First-principles data

formula & system & functional & remark & 0/-2 trap level above the valence band edge of amorphous InGaZn$_4$O$_7$ [eV] \\
\hline
oxygen interstitial close to the amorphous HfO$_2$/amorphous InGaZn$_4$O$_7$ interface & 0.5 Å from interface 1 in a-InGaZn$_4$O$_7$, bonded to 2 O for q = +2 and to 2 Hf + 1 Zn for q = -2 & TASK & one site in one model; the glass itself may hold the carrier; includes a wider rearrangement of the stack; the defect moves or rebonds away from this site; the same calculation in HSE06 missed its lab check & 0.90 \\